Simulation summary

an O vacancy near the interface of amorphous Al2O3 on amorphous In3GaZn2O8, 0.6 Å into the amorphous In3GaZn2O8 from interface 2 by r²SCAN (remark: one site in one model; one charge is only metastable; the glass itself may hold the carrier; the same calculation in HSE06 missed its lab check) → defect level (+1/0) above E$_{V}$ of a-In$_{3}$GaZn$_{2}$O$_{8}$ 1.42 eV
oxygen vacancy (V_O) close to the interface between amorphous HfO$_{2}$ and amorphous In$_{3}$GaZn$_{2}$O$_{8}$, 2.5 Å into the amorphous In3GaZn2O8 from interface 1, at a site bonded to 3 In + 1 Zn by HSE (remark: one site in one model; one charge is only metastable; the glass itself may hold the carrier; a lower structure may be missing; this method missed its lab check) → defect level (+2/+1) above E$_{V}$ of a-In$_{3}$GaZn$_{2}$O$_{8}$ 2.42 eV, conduction band minimum of amorphous In$_{3}$GaZn$_{2}$O$_{8}$ minus the (+2/+1) charge transition level -0.15 eV, defect level (+2/+1) above E$_{V}$ of a-HfO$_{2}$ 2.73 eV, conduction band minimum of amorphous HfO$_{2}$ minus the (+2/+1) charge transition level 2.82 eV, defect level (+2/0) above E$_{V}$ of a-In$_{3}$GaZn$_{2}$O$_{8}$ 2.28 eV, conduction band minimum of amorphous In$_{3}$GaZn$_{2}$O$_{8}$ minus the (+2/0) charge transition level -0.01 eV